r2SCAN with spin–orbit coupling run on PdFeSc2C (space group P4/mmm) finished: mL(Fe) with spins along the c direction = 0.042 Bohr magnetons, orbital magnetic moment of iron with spins along the a axis = 0.021 Bohr magnetons
r2SCAN run on GeO2 (space group Ama2), at 600 K finished: phonon thermal conductivity along the a axis = 3.2 W/(m K), lattice contribution to the b-axis thermal conductivity = 2.7 W/(m K), κL along c = 5.4 W/(m K)